Computed values

HSE predicts that FeMn3S6 (space group Pm) has a calculated minimum vertical gap between the valence and conduction bands of 1.97 eV, a density of 3.66 g/cc and an E_compound − E_competing phases of 102 meV per atom.
r²SCAN gives MoNiTi3 (space group R3m) a mean atomic volume of 15.0 Å^3/atom.